Computed values

Nb8Sn (space group Fmmm) by r2SCAN meta-GGA => lowest ω_opt(Γ) (< 0 if imaginary) 80.17 cm^-1
delafossite LaCuO2, +2% uniaxial deformation along [11-20] by HSE06 hybrid DFT => lowest ω_opt(Γ) (< 0 if imaginary) 113.0 cm^-1
tetragonal ZnGa2SiN4 (space group I-42m, no. 121), using the ZnIn2SiN4 cell parameters by GGA-PBEsol => lowest ω_opt(Γ) (< 0 if imaginary) 152.1 cm^-1, direction-averaged optical dielectric constant 6.446, polarization-averaged long-wavelength refractive index 2.539
Mg2Hg2Se3Te (space group R3m) by GGA-PBEsol => lowest ω_opt(Γ) (< 0 if imaginary) 18.25 cm^-1
A15 trimolybdenum silicide, using the Ti3Si cell parameters by DFT-LDA => lowest ω_opt(Γ) (< 0 if imaginary) 123.2 cm^-1
tetragonal Sr2IrH5 (space group I4mm, no. 107), +3.6% [001] uniaxial strain, lateral dimensions fixed by HSE06 hybrid DFT => lowest ω_opt(Γ) (< 0 if imaginary) 106.1 cm^-1
ZrS2 (space group P63mc), on the lattice of VS2 by rVV10 => lowest ω_opt(Γ) (< 0 if imaginary) 38.50 cm^-1
rhombohedral ordered Mg0.4Zn0.6S0.2Te0.8 (space group R3m, no. 160) by MACE-MPA-0+D3(BJ) (machine-learned potential) => lowest ω_opt(Γ) (< 0 if imaginary) 27.00 cm^-1
trigonal Zn2GaAl2 (space group P-3m1, no. 164) by SevenNet-l3i5 (machine-learned potential) => lowest ω_opt(Γ) (< 0 if imaginary) 60.33 cm^-1
cubic cuprous nitride (space group Pm-3m, no. 221), +3% uniaxial deformation along [111] by MACE-MPA-0 (machine-learned potential) => lowest ω_opt(Γ) (< 0 if imaginary) 78.28 cm^-1
cubic HfAuCuZn (space group F-43m, no. 216) by optB86b-vdW => lowest ω_opt(Γ) (< 0 if imaginary) 111.0 cm^-1
rhombohedral ordered Ga0.4Al0.6P (space group R3m, no. 160), P = 2 GPa by GGA-PBEsol => lowest ω_opt(Γ) (< 0 if imaginary) 62.87 cm^-1, direction-averaged optical dielectric constant 9.114, polarization-averaged long-wavelength refractive index 3.019, optical anisotropy Δn (n_e − n_o) -0.019
WC-type molybdenum monophosphide, +0.8% uniaxial deformation along [1-100] by PET-MAD-S 1.6 (machine-learned potential) => lowest ω_opt(Γ) (< 0 if imaginary) 340.1 cm^-1
tetragonal TiRh2Al3 (space group P4/mmm, no. 123), ε_biax = -0.75% in the (001) plane by PET-OMat-S (machine-learned potential) => lowest ω_opt(Γ) (< 0 if imaginary) 110.1 cm^-1
SrErIr4 (space group F-43m) by PET-OMat-S (machine-learned potential) => lowest ω_opt(Γ) (< 0 if imaginary) 51.51 cm^-1
Sr2CuO3 (space group Immm), +2.4% biaxial strain in the (001) plane, other dimensions held by GGA-PBEsol => lowest ω_opt(Γ) (< 0 if imaginary) 112.0 cm^-1